First-principles data

Crystal	Symmetry	Case	Theory	Largest host-atom relaxation distance [Å]
TiMo2NbS8	Imm2	neutral O interstitial, 24-atom cell	r²SCAN+D3(BJ)	0.731
rhombohedral Ca4Mg3	R-3, rhombohedral	neutral point defect Ca_{i}, 28-atom host supercell	r2SCAN	3.462
monoclinic SrSnO3	P2_1/m, monoclinic	neutral point defect H_{i}, 30-atom host supercell	HSE06	0.473
rhombohedral RbYIn2Cl6	R3, rhombohedral	neutral point defect V_{Cl} (site 2 of 2), 30-atom host supercell	PBEsol	2.078
trigonal ZrSn2O6	P-31m, trigonal	neutral point defect Sn_{i}, 27-atom host supercell	r2SCAN	1.386
hexagonal Hf4GaSnN2	P-6m2, hexagonal	neutral point defect O_{i}, 32-atom host supercell	r2SCAN	0.220
perovskite LaZrNO2	-	neutral point defect N_{i}, 40-atom host supercell	HSE06	0.533
tetragonal Sr2Pd3InSn4	P-4m2, tetragonal	neutral point defect Sn_{i}, 30-atom host supercell	r2SCAN	2.453
La3Al2I2	P-1	neutral Al vacancy (9-fold site), 28-atom cell	r2SCAN	0.171
rhombohedral RbCrSe2	R-3m, rhombohedral	neutral point defect Cr_{i}, 28-atom host supercell	r2SCAN	0.854
orthorhombic Bi3TaO7	C222_1, orthorhombic	neutral point defect O_{i}, 44-atom host supercell	r2SCAN	0.956
cubic ScTaFe4	F-43m, cubic	neutral point defect C_{i}, 24-atom host supercell	r2SCAN	0.481
orthorhombic Sr4MoAlO8	Cmmm, orthorhombic	neutral point defect Al_{i}, 28-atom host supercell	r2SCAN	0.532
rhombohedral Zr6RuIn	R-3, rhombohedral	neutral point defect In_{i}, 32-atom host supercell	r2SCAN	2.463
cubic RuAl12	Im-3, cubic	neutral point defect C_{i}, 26-atom host supercell	r2SCAN	0.115
tetragonal Zr2CoAl8	P4/mmm, tetragonal	neutral point defect Zr_{i}, 33-atom host supercell	r2SCAN	0.449
tetragonal ordered MgIn4.5Ga0.5	P4/mmm, tetragonal	neutral point defect In_{i}, 24-atom host supercell	r2SCAN	3.203
tetragonal Ca6VO8	I4/mmm, tetragonal	neutral point defect Ca_{i}, 30-atom host supercell	PBEsol	0.311
HfWRuC	P-6m2	neutral H interstitial, 32-atom cell	r2SCAN	0.115
tetragonal ordered Ge0.5Si0.5O2	P-42_1m, tetragonal	neutral point defect O_{i}, 24-atom host supercell	r2SCAN	0.700
rhombohedral La2PTe	R3m, rhombohedral	neutral point defect Te_{i}, 28-atom host supercell	r2SCAN	2.848
CsCrTe2	R3m	neutral F interstitial, 28-atom cell	r2SCAN	0.124
Sn2Ge5Si5	P-4m2	neutral Cu interstitial, 48-atom cell	r2SCAN	0.041
rhombohedral Cd3InAlO6	R3m, rhombohedral	neutral point defect V_{O} (site 2 of 6), 33-atom host supercell	r2SCAN	0.303
trigonal RuTlTeO6	P312, trigonal	neutral point defect Li_{i}, 27-atom host supercell	PBEsol	0.121
cubic CsKSiH6	F-43m, cubic	neutral point defect K_{i}, 72-atom host supercell	r2SCAN	0.193
tetragonal Sr2Mg5Si3	P4mm, tetragonal	neutral point defect H_{i}, 30-atom host supercell	r2SCAN	0.064
Cd2Hg2STe3	Pmm2	neutral Cu interstitial, 32-atom cell	r2SCAN	0.271
cubic TmFe4Cu3O12	Im-3, cubic	neutral point defect H_{i}, 40-atom host supercell	PBEsol	0.159
Y8GeSe3S3	R-3m	neutral C interstitial, 30-atom cell	r2SCAN	0.245
monoclinic GaAl4B3P8	Cm, monoclinic	neutral point defect V_{P} (site 1 of 6), 32-atom host supercell	r2SCAN	0.491
orthorhombic Cd3STe2	Imm2, orthorhombic	neutral point defect Li_{i}, 30-atom host supercell	r2SCAN	0.152